DFT results

With PET-OMat-S (machine-learned potential), we obtain for AuFe2Zn (space group P4/mmm, tetragonal) a volume of 13.9 Å³ per atom.

With r2SCAN-L, we obtain for Ag2ZnSiS4 (space group Pc, monoclinic) (under biaxial strain of +3% in the (010) plane) a volume of 21.5 Å³ per atom.

Calculations on ZrVAg (space group P4/nmm) (at 5 GPa) with PET-OMat-S (machine-learned potential) yield a volume of 17.3 Å³ per atom.

With r2SCAN, we obtain for LiHg2TlSe3S (space group Cm) a volume of 27.5 Å³ per atom.

With LDA, we obtain for Co4SnGe7 (space group P-43m, cubic) a volume of 14.9 Å³ per atom.

Calculations on Na2LaBiTe4 (space group P2/m, monoclinic) with PBEsol yield a volume of 32.8 Å³ per atom.

With HSE06, we obtain for Nb2AuC (space group R-3m, rhombohedral) a volume of 14.9 Å³ per atom.

Calculations on Sc4TiVPd6 (space group C2/m, monoclinic) with r2SCAN (remark: doubtful) yield a volume of 17.1 Å³ per atom.

With PET-MAD-S 1.6 (machine-learned potential), we obtain for Ta3Nb3As3Sb2P (space group C2, monoclinic) (4 GPa) a volume of 18.0 Å³ per atom.

With HSE06, we obtain for SbPO4 (antimony orthophosphate) (space group Cmcm, orthorhombic) a volume of 14.2 Å³ per atom.

With PET-OMat-S (machine-learned potential), we obtain for HfTaInAl (space group P4mm, tetragonal) a volume of 19.2 Å³ per atom.

With r2SCAN, we obtain for Li2ClI (space group I-42d, tetragonal) (under biaxial strain of -1.5% in the (001) plane) a volume of 25.9 Å³ per atom.